- rhombohedral Al2O3 (01-12)/rock-salt NbN (100) interface: r²SCAN+rVV10 (remark: this method missed its lab check) bulk static dielectric constant of the film material along the film normal 9.78, optical permittivity ε_opt of the film material (bulk crystal, along the film normal) 3.11
- trigonal Mg(OH)2 (0001)/cubic TiN (100) interface: r²SCAN+rVV10 (remark: this method missed its lab check) bulk static dielectric constant of the film material along the film normal 4.10, optical permittivity ε_opt of the film material (bulk crystal, along the film normal) 2.56
- rhombohedral LiNbO3 (11-20)/fcc Ni (100) interface: r²SCAN+rVV10 (remark: this method missed its lab check) bulk static dielectric constant of the film material along the film normal 39.0, optical permittivity ε_opt of the film material (bulk crystal, along the film normal) 5.04
- cubic BaZrO3 (100)/cubic VN (100) interface: r²SCAN+rVV10 (remark: this method missed its lab check) bulk static dielectric constant of the film material along the film normal 50.1, optical permittivity ε_opt of the film material (bulk crystal, along the film normal) 4.51
- hexagonal BeO (10-10)/cubic TiN (100) interface: r²SCAN+rVV10 (remark: this method missed its lab check) bulk static dielectric constant of the film material along the film normal 6.71, optical permittivity ε_opt of the film material (bulk crystal, along the film normal) 2.95
- orthorhombic perovskite YScO3 (110)/single-layer MoS2 interface: r²SCAN+rVV10 (remark: this method missed its lab check) bulk static dielectric constant of the film material along the film normal 24.8, optical permittivity ε_opt of the film material (bulk crystal, along the film normal) 4.36
- α-CaF2 (110)/body-centered cubic Mo (110) interface: r²SCAN+rVV10 (remark: this method missed its lab check) bulk static dielectric constant of the film material along the film normal 7.05, optical permittivity ε_opt of the film material (bulk crystal, along the film normal) 2.20
- trigonal Ca(OH)2 (0001)/single-layer MoTe2 interface: r²SCAN+rVV10 (remark: this method missed its lab check) bulk static dielectric constant of the film material along the film normal 4.34, optical permittivity ε_opt of the film material (bulk crystal, along the film normal) 2.49
- orthorhombic Si2N2O (110)/cubic HfN (100) interface: r²SCAN+rVV10 (remark: this method missed its lab check) bulk static dielectric constant of the film material along the film normal 5.92, optical permittivity ε_opt of the film material (bulk crystal, along the film normal) 3.20
- P-1 HfZrO4(101) on Pm-3m NiAl(110): r²SCAN+rVV10 (remark: this method missed its lab check) bulk static dielectric constant of the film material along the film normal 17.3, optical permittivity ε_opt of the film material (bulk crystal, along the film normal) 4.57
- cubic BaF2 (111)/hexagonal Ti (0001) interface: r²SCAN+rVV10 (remark: this method missed its lab check) bulk static dielectric constant of the film material along the film normal 7.33, optical permittivity ε_opt of the film material (bulk crystal, along the film normal) 2.30
- Pbam PbZrO3(001), distorted by relaxation, on Fm-3m Cu(100): r²SCAN+rVV10 (remark: this method missed its lab check) bulk static dielectric constant of the film material along the film normal 89.1, optical permittivity ε_opt of the film material (bulk crystal, along the film normal) 5.72
- R-3c Al2O3(0001) on P4/mmm TiAl(101): r²SCAN+rVV10 (remark: this method missed its lab check) bulk static dielectric constant of the film material along the film normal 11.2, optical permittivity ε_opt of the film material (bulk crystal, along the film normal) 3.08
- P4/nmm LaOCl(001) on I4/mmm WSi2(101): r²SCAN+rVV10 (remark: this method missed its lab check) bulk static dielectric constant of the film material along the film normal 10.5, optical permittivity ε_opt of the film material (bulk crystal, along the film normal) 3.95
- rhombohedral YOF (0001)/single-layer WS2 interface: r²SCAN+rVV10 (remark: this method missed its lab check) bulk static dielectric constant of the film material along the film normal 11.3, optical permittivity ε_opt of the film material (bulk crystal, along the film normal) 3.11
- tetragonal TeO2 (110)/cubic Fe (110) interface: r²SCAN+rVV10 (remark: this method missed its lab check) bulk static dielectric constant of the film material along the film normal 21.1, optical permittivity ε_opt of the film material (bulk crystal, along the film normal) 5.02
- tetragonal LaOF (001)/hexagonal WN (10-10) interface: r²SCAN+rVV10 (remark: this method missed its lab check) bulk static dielectric constant of the film material along the film normal 10.7, optical permittivity ε_opt of the film material (bulk crystal, along the film normal) 3.15
- cubic SrF2 (110)/hexagonal Ti (10-11) interface: r²SCAN+rVV10 (remark: this method missed its lab check) bulk static dielectric constant of the film material along the film normal 6.49, optical permittivity ε_opt of the film material (bulk crystal, along the film normal) 2.18
- rhombohedral Ga2O3 (0001)/fcc Ni (111) interface: r²SCAN+rVV10 (remark: this method missed its lab check) bulk static dielectric constant of the film material along the film normal 17.9, optical permittivity ε_opt of the film material (bulk crystal, along the film normal) 3.95
- Pnma LaLuO3(100) on Fm-3m Pt(100): r²SCAN+rVV10 (remark: this method missed its lab check) bulk static dielectric constant of the film material along the film normal 25.0, optical permittivity ε_opt of the film material (bulk crystal, along the film normal) 4.44
- hexagonal AlN (11-20)/face-centered cubic Al (111) interface: r²SCAN+rVV10 (remark: this method missed its lab check) bulk static dielectric constant of the film material along the film normal 7.74, optical permittivity ε_opt of the film material (bulk crystal, along the film normal) 4.19
- cubic LaAlO3 (110) (distorted by relaxation)/rutile-type RuO2 (100) interface: r²SCAN+rVV10 (remark: this method missed its lab check) bulk static dielectric constant of the film material along the film normal 29.5, optical permittivity ε_opt of the film material (bulk crystal, along the film normal) 4.48
- orthorhombic YAlO3 (100)/3C-Ag (110) interface: r²SCAN+rVV10 (remark: this method missed its lab check) bulk static dielectric constant of the film material along the film normal 16.0, optical permittivity ε_opt of the film material (bulk crystal, along the film normal) 3.89
- rhombohedral LaAlO3 (01-12)/fcc Cu (100) interface: r²SCAN+rVV10 (remark: this method missed its lab check) bulk static dielectric constant of the film material along the film normal 25.7, optical permittivity ε_opt of the film material (bulk crystal, along the film normal) 4.44
- monoclinic La2Si2O7 (001)/hexagonal WC (10-10) interface: r²SCAN+rVV10 (remark: this method missed its lab check) bulk static dielectric constant of the film material along the film normal 10.7, optical permittivity ε_opt of the film material (bulk crystal, along the film normal) 3.27
- trigonal La2O3 (0001)/face-centered cubic Rh (111) interface: r²SCAN+rVV10 (remark: this method missed its lab check) bulk static dielectric constant of the film material along the film normal 24.9, optical permittivity ε_opt of the film material (bulk crystal, along the film normal) 4.42
- t-HfO2 (100) (distorted by relaxation)/cubic TiN (100) interface: r²SCAN+rVV10 (remark: this method missed its lab check) bulk static dielectric constant of the film material along the film normal 89.9, optical permittivity ε_opt of the film material (bulk crystal, along the film normal) 4.92
- orthorhombic CaZrO3 (010)/hexagonal WC (10-10) interface: r²SCAN+rVV10 (remark: this method missed its lab check) bulk static dielectric constant of the film material along the film normal 49.4, optical permittivity ε_opt of the film material (bulk crystal, along the film normal) 4.23
- B1 MgO (100)/rutile-type RuO2 (100) interface: r²SCAN+rVV10 (remark: this method missed its lab check) bulk static dielectric constant of the film material along the film normal 9.38, optical permittivity ε_opt of the film material (bulk crystal, along the film normal) 3.01
- Pnma LaLuO3(111) on Fm-3m Cu(110): r²SCAN+rVV10 (remark: this method missed its lab check) bulk static dielectric constant of the film material along the film normal 28.1, optical permittivity ε_opt of the film material (bulk crystal, along the film normal) 4.44
- cubic BaZrO3 (100)/cubic TiC (100) interface: r²SCAN+rVV10 (remark: this method missed its lab check) bulk static dielectric constant of the film material along the film normal 50.1, optical permittivity ε_opt of the film material (bulk crystal, along the film normal) 4.51
- t-ZrO2 (001)/body-centered cubic Mo (100) interface: r²SCAN+rVV10 (remark: this method missed its lab check) bulk static dielectric constant of the film material along the film normal 18.1, optical permittivity ε_opt of the film material (bulk crystal, along the film normal) 4.73